Computed values

low-density a-InGaZnO4 (ρ = 4.75 g/cm³), In atom (neighbours O at 2.04 and 2.05 Å; nearest metal Zn at 3.19 Å; 2.96 Å from the defect) with the most spin in its sphere at an O vacancy holding one H (charge 0; as H on metal; the missing O was bonded to 2 In and 1 Ga; nearest metals Ga at 1.8 Å, In at 2.0 Å, In at 3.0 Å, Zn at 3.1 Å and In at 3.8 Å); HSE06 on r2SCAN geometries (remark: not checked against measurements; a learned potential made the glass; this method's Ga and In couplings were 30 to 70% too small in two measured radicals; the isotropic part lacks core polarization; this form is never the stable one in HSE06); ¹¹⁵In Fermi contact hyperfine coupling 6785 MHz; ¹¹⁵In hyperfine coupling tensor principal component (smallest in magnitude) 6657 MHz; principal hyperfine parameter Aii of ¹¹⁵In (second largest in magnitude) 6690 MHz; strongest principal hyperfine coupling to the indium-115 nucleus 7010 MHz